cubic ScNi$_{4}$Cu (F-43m, no. 216) was studied in DFT (LDA) (remark: without LO-TO splitting), where its highest phonon wavenumber at q = 0 (without LO–TO splitting) equals 428 cm^-1.
tetragonal Cu$_{2}$NiPt (P4/mmm, no. 123) (on the lattice of Cu2NiCo) was studied in MACE-MPA-0 (machine-learned potential) (remark: without LO-TO splitting), where its highest phonon wavenumber at q = 0 (without LO–TO splitting) equals 290 cm^-1.
monoclinic Li$_{2}$In$_{2}$Se$_{3}$Te (C2, no. 5) was studied in DFT (PBEsol) (remark: without LO-TO splitting), where its highest phonon wavenumber at q = 0 (without LO–TO splitting) equals 346 cm^-1.
hexagonal Ti$_{2}$NbSi$_{3}$ (P-6m2, no. 187) was studied in MACE-MPA-0 (machine-learned potential) (remark: without LO-TO splitting), where its highest phonon wavenumber at q = 0 (without LO–TO splitting) equals 282 cm^-1.